First-principles data

Crystal & Space group & Case & Theory & Remark & Result \\
\hline
wurtzite ZnO & - & P substituting for Zn, energetically preferred configuration in each charge state & DD-r2SCAN & not checked against measurements & defect relaxation volume in charge state +3 at E$_F$ = E$_{VBM}$ 10.2 Å³; relaxation volume (charge state +3, electron reservoir at the CBM) 17.6 Å³; slope of defect formation energy vs. (001) biaxial tensile strain, charge state +3, Fermi level at VBM -143 meV/%; dE_f/dε (uniaxial stress ∥ [100], tensile ε > 0, q = +3, E$_F$ = E$_{VBM}$) -39 meV/% \\
hydroxylated (0001) face of α-phase Al$_2$O$_3$ carrying 15.3 × 10¹⁴ bridging OH/cm² & - & etch step *Al + *OH + HCl(g) → *Al-Cl + H2O(g) (HCl turning OH into H2O), in-plane supercell area: 1.37 nm2 & r2SCAN+rVV10 & not checked against measurements & adsorption energy of the unreacted molecule (negative = exothermic) -0.50 eV; overall reaction energy, separated reactants to separated products 0.36 eV \\
Ru & Fm-3m & Al on Ru's site at the intrinsic stacking fault on (111) & r2SCAN (VASP) & - & Bader charge on Al at the site closest to the fault plane 2.0 e; minimum Al–Ru separation for the site nearest the fault plane 2.677 Å; off-site shift Δr(Al) at the site closest to the fault 0.06 Å; aluminum Bader net charge away from the fault (bulk-like site) 1.9 e; smallest aluminum–ruthenium separation well away from the fault 2.715 Å; distance of the Al atom from its ideal site in the bulk-like region far from the fault 0.00 Å \\
AlN(10$\bar{1}$0) fully covered by NH$_2$ on the top Al sites and H on the top N sites, one per site & - & reaction N-AlMe(OiPr)* + H → N-Al(OiPr)(CH2)* + H2 (hydrogen abstraction by a radical; following N-H* + AlMe2(OiPr) → N-AlMe(OiPr)* + CH4; the grafted Al is bonded to one N and one NH2 of the surface), 0.93 nm² simulation cell & r2SCAN+rVV10 & not checked against measurements & E$_a$ from the adsorbed state 0.32 eV; E$_{TS}$ relative to separated reactants 0.04 eV; barrier for the back reaction of the adsorbed products 0.40 eV \\
Mo_6 cluster on α-cristobalite SiO$_2$(101) (2.4 OSiMe3/nm², 2.4 OH/nm²) & - & lowest total energy among the structures sampled, no cluster-surface reaction & rev-vdW-DF2 & the same calculation in r2SCAN+rVV10 missed its lab check; may include a change of the surface itself; an atom lies within the surface; rests on an intact structure that is metastable against reacting with the surface & formation energy per atom relative to the bulk metal 2.91 eV; energy released per atom on forming the adsorbed cluster from free gas-phase atoms (positive if exothermic) 3.85 eV; binding energy relative to separate adsorbed clusters of 4 and 2 atoms (positive if bound) 4.71 eV; binding energy relative to separate adsorbed clusters of 3 and 3 atoms (positive if bound) 6.47 eV \\
a-InGaZnO$_4$ (low density, 5.53 g/cc) & - & 24 Ga atoms, defect-free, melt-quenched sample 8 & DFT-r2SCAN & not checked against measurements; a learned potential made the glass & one-sigma scatter of initial-state 1s BE shifts among Ga atoms 0.29 eV; initial-state min(E$_B$) − ⟨E$_B$⟩ for Ga 1s -0.58 eV; largest positive deviation of the initial-state Ga 1s core-electron binding energy (CEBE) from its mean over the atoms 0.53 eV \\
bcc Mo & - & substitutional Al impurity paired with a single vacancy, in the energetically most favorable arrangement on its migration route & DFT-PBEsol & a rival form or path lies close; this method missed its lab check & P$_{min}$, lowest principal value of the elastic dipole tensor P$_{ij}$ (P > 0 for expansion) -13.0 eV; intermediate eigenvalue of the elastic dipole tensor (positive for lattice expansion) -11.2 eV; highest principal component of the elastic dipole tensor, P$_{max}$ (positive for expansion of the host) -11.2 eV \\
reaction Ti(CH3NCH2)(N(CH3)2)Cl2* → Ti(N(CH3)2)Cl2* + CH3NCH2* on Al-terminated Al3Ti(110) & - & - & harmonic transition-state theory on r2SCAN+rVV10//rev-vdW-DF2 & the same calculation in rev-vdW-DF2 missed its lab check on barriers & lg(k$_{fwd}$/s⁻¹) at 200 °C 8.6; lg(k$_{fwd}$/s⁻¹) at 300 °C 9.5; lg(k$_{fwd}$/s⁻¹) at 400 °C 10.1; 300 °C reverse rate constant per site at unit coverages, log10(k/s⁻¹) 10.5 \\
Rh(CH$_2$CHCH$_2$)(CH$_2$CHCH)(ads) on Rh(111) & - & - & rev-vdW-DF2 & this method missed its lab check & formation energy referenced to solid Rh and gas-phase CH$_4$ and H$_2$ 4.97 eV \\
a-In–Ga–Zn–O with cation ratio In:Ga:Zn = 1:1:2 & - & Zn atom (bonded to 4 O; 3.78 Å from the defect) at an O vacancy (charge 0; the missing O was bonded to 1 In, 1 Ga and 2 Zn; nearest metals Ga at 1.7 Å, Zn at 1.7 Å, In at 1.8 Å, Zn at 2.3 Å and In at 3.4 Å) & LAK on r2SCAN geometries & such values missed their lab check; a learned potential made the glass & electric quadrupole interaction constant C_Q(⁶⁷Zn) 34.7 MHz \\
V_O containing one H in amorphous In_1Ga_2Zn_1O_x & - & site average & DFT-r2SCAN & a learned potential made the glass; not checked against measurements; leaves out levels buried in the valence band, so may be too shallow; some of its traps are shallow in r2SCAN, and may ionise in a larger cell & filled Kohn-Sham defect level relative to the conduction band minimum, charge -1 -0.50 eV \\
free-standing (100) slab of nonpolar orthorhombic (Pbcn) HfO$_2$ with 6 cation layers & - & indexing cell 4.9 Å × 5.7 Å × 5.2 Å, O-to-NH substitution density of 1 per 30 Å² per side & one-shot HSE06 on r2SCAN+rVV10 orbitals and geometries & not checked against measurements; sensitive to the arrangement of H; the k-mesh can miss a band edge & IP (average of both sides) 6.82 eV; average electron affinity (EA) of the top and bottom surfaces 1.55 eV; calculated E$_g$ (counting any surface states) 5.27 eV \\
gas-phase reaction Si(NHtBu)(OMe)3 → Si(NH2)(OMe)3 + Me2C=CH2 & - & - & transition-state theory on CCSD(T)//PBE0-D3(BJ) & not checked against measurements & log10[k∞(200 °C)/s⁻¹] -20.0; log10[k∞(300 °C)/s⁻¹] -14.1; log10[k∞(400 °C)/s⁻¹] -9.9 \\
full-Heusler Ni$_2$ZrSn & - & r2SCAN-relaxed structure & LAK + Boltzmann transport with a constant mean free path & the same calculation in r2SCAN missed its lab check & apparent carrier concentration from the magnitude of the mean Hall coefficient at 295 K 1.81 ×10²² cm⁻³; Hall mobility at 295 K divided by the mean free path in nm 2.42 cm² V⁻¹ s⁻¹ \\
Ga-doped tetragonal (P42/nmc) Hf$_{0.5}$Zr$_{0.5}$O$_2$ with Ga on 18.8% of cation sites and compensating vacancies on 4.69% of O sites & - & cell and ions relaxed to zero stress, single Hf$_{13}$Zr$_{13}$Ga$_6$O$_{61}$ SQS cell & r2SCAN+rVV10 & not checked against measurements; the tetragonal cell is distorted, and is tetragonal only on average & polycrystalline bulk modulus in the Hill approximation 184 GPa; VRH shear modulus 73 GPa \\
solid Ir(nbd)(C5H5) & - & molecular crystal, C2/c, Z = 8 per primitive cell, hypothetical packing taken from the Co analogue, ordered model of a disordered structure & rev-vdW-DF2 & this method missed its lab check on differences between like compounds; this functional's sublimation energies depend on the pseudopotentials & magnitude of the static lattice energy (vibrations neglected) 96.1 kJ/mol; ΔH$_{sub}$(298 K) estimated as ΔE$_{static}$ − 2RT 91.2 kJ/mol; energy required to separate the crystal into isolated molecules frozen at their crystal geometry 96.9 kJ/mol; energy change on relaxing an isolated molecule from its crystal geometry -0.8 kJ/mol \\